Simulation summary

Compound, Space group, System, Method, Remark, Result
orthorhombic Hf₃NbO₈, C222, -, MACE-MPA-0 (machine-learned potential), -, volume 14.0 Å3/atom
tetragonal SnZrBa₂O₆, P4/mmm, "Bi dopant on a Zr site (BiZr), site fraction 1/4", r²SCAN, "doubtful: the moment doesn't fit the electron count, so bands are partly filled on this k-mesh", net magnetic moment of the simulation cell (spin only) 0.779 Bohr magnetons; maximum spin magnetic moment on a single atom 0.163 Bohr magnetons
orthorhombic ordered ZnS₀.₇₅Se₀.₂₅, Amm2, "neutral Se vacancy (VSe), 48-atom supercell", r²SCAN, -, average outward relaxation of the first-neighbor shell around the defect -0.235 angstrom; maximum change in position of a host atom 0.695 angstrom
orthorhombic MoW₂NbS₈, Pmm2, "neutral W vacancy (VW) (site 2 of 2), 24-atom supercell", LDA, -, DOS within ~0.4 eV of E_F 0.578 states/eV per atom
tetragonal LaB₁₂Pb, P4/mmm, "neutral B vacancy (VB) (site 1 of 3), 28-atom supercell", LDA, -, DOS within ~0.4 eV of E_F 0.149 states/eV per atom
orthorhombic GeSi₂N₄, Imma, -, PBEsol, -, calculated largest gap near E_F 1.827 eV; calculated ε(lowest unoccupied) − ε(highest occupied) 1.827 eV
Na2LiCo3O6, C2/m, -, PBE, -, incompressibility 141 GPa
MoSi2-type AlCr₂, -, -, PBEsol, -, DOS within ~0.2 eV of E_F 0.853 states/eV per atom; mean Fermi speed 2.746 10⁵ m/s
monoclinic Be₂Na₂O₃, P2₁/c, -, r²SCAN+D3(BJ), -, calculated band gap E_g 5.28 eV
tetragonal Al₃Ag₂Ni, P4/mmm, "neutral Al-on-Ni antisite (AlNi), 24-atom supercell", LAK, -, DOS within ~0.4 eV of E_F 0.326 states/eV per atom
Bi3SbSe2Te4, -, sheet, PBE, doubtful, valence band maximum below the vacuum level 5.65 eV
tetragonal TiWO₄, I4̄m2, -, PBEsol, -, formation energy per atom -2.47 eV per atom